N on O's site next to a vacancy of Al in theta-Al2O3 in C2/m (charge +1, spin 1/2, on the Al site with 4 O at a mean 1.77 Å and the O site with 3 Al at a mean 1.83 Å, about C1 symmetry, nucleus: Al with 6 O at 1.83 to 2.00 Å, 2.7 Å from the atom with the most spin) was studied in PBEsol on HSE06 geometries, where its quadrupole coupling eQVzz/h of ²⁷Al equals 3.53 MHz and its net spin on the atom (in its Voronoi cell) equals 0.017 electrons.
Within harmonic transition-state theory on optB88-vdW//rev-vdW-DF2, dissociation of adsorbed Rh(hfac)(CO)2 into adsorbed Rh(CF3C(O)CC(CF3)O)(CO)2 and adsorbed H on Rh(211) carrying 11.2 preadsorbed B atoms per nm² (1.78 nm² cell, hfac: hexafluoroacetylacetonate) (remark: the same calculation in rev-vdW-DF2 missed its lab check on clean surfaces' barriers; the surface itself rearranges; may be too fast, as any rise to the separated fragments isn't counted) is found to have a log10 of the forward rate constant in s⁻¹ (200 °C) of 1.6, a log10 of the forward rate constant in s⁻¹ (300 °C) of 3.5, a log10 of the forward rate constant in s⁻¹ (400 °C) of 4.9 and a log10 of the reaction probability per collision from the gas (300 °C) of 0.0.